Calculated properties

Within ωB97M-V//ωB97X-D3(BJ), the gas-phase dissociation Ta(NtBu)(NEtMe)⁺ (rearranged) → Ta(NEtMe)⁺ (rearranged) + NtBu (remark: not checked against measurements; a ground state's spin is unsure) is found to have a ΔE of dissociation at 0 K of 6.50 eV.
Within B2GP-PLYP-D3(BJ)//ωB97X-D3(BJ), gaseous CF3CO (name: trifluoroacetyl radical) (remark: not checked against measurements) is found to have a vertical IP of 9.97 eV, an EA_vert of 0.85 eV and a vertical detachment energy of the anion of 1.94 eV.
the reaction Ru(cymene)(tmm)* → Ru(CH2C(CH)CH2)(cymene)* + H* on Ru(0001) precovered with 5.0 H per nm² (1.59 nm² cell, cymene: p-cymene, tmm: trimethylenemethane) was studied in rev-vdW-DF2 (remark: this method missed its lab check on clean surfaces' barriers; the search may have missed a lower arrangement of the layer; any barrier to entering the layer is left out), where its apparent activation energy relative to the gas-phase reactant equals -0.98 eV.
RhCl(CO)2 + SiH3N(CH3)2 → Rh(N(CH3)2)(CO)2 + SiH3Cl (ligand exchange, gas phase) was studied in r²SCAN-D4//ωB97X-D3(BJ) (remark: not checked against measurements), where its ΔH_rxn at 298 K equals 6.8 kJ mol⁻¹.